Q: What does DFT-r2SCAN give for trigonal SnB2O3Br2 (P31m, No. 157) (remark: doubtful)?
A: The hole effective mass mh* harmonically averaged over directions is 0.674 m0.

Task: estimate the DFT-HSE06 result for Ba4ZnCuO6 (C2/m) (remark: doubtful).
Answer: hole effective mass mh* harmonically averaged over directions 1.755 m0

Q: What does DFT-PBEsol give for rhombohedral Y3SeS2F3 (R32, No. 155)?
A: The hole effective mass mh* harmonically averaged over directions is 0.512 m0, the Hill-averaged shear modulus GH is 50.10 GPa, the E_VRH is 129.9 GPa, the highest Γ-point phonon frequency of the simulation cell is 379.4 cm⁻¹, the mixing energy relative to YSeF and YSF in the P-6m2 structure is 6.721 meV/atom and the VRH Poisson's ratio is 0.297.

Q: What does rSCAN give for Li2BaSe2 (I4/mmm)?
A: The hole effective mass mh* harmonically averaged over directions is 0.644 m0.

Task: estimate the vdW-DF2 result for Pb4HgS2Se3 (R3m) (remark: doubtful: the gap is so narrow that the bands may be inverted).
Answer: hole effective mass mh* harmonically averaged over directions 0.689 m0

Q: What does r²SCAN+rVV10 give for Mg2GeZnO4 (Pmm2)?
A: The hole effective mass mh* harmonically averaged over directions is 0.780 m0.

Q: What does DFT-r2SCAN give for tetragonal Sn3SiS8 (P-4, No. 81) (remark: doubtful)?
A: The hole effective mass mh* harmonically averaged over directions is 1.919 m0.

Task: estimate the EV93 result for triclinic K4PtP2S8 (P-1, No. 2) (remark: doubtful).
Answer: hole effective mass mh* harmonically averaged over directions 4.773 m0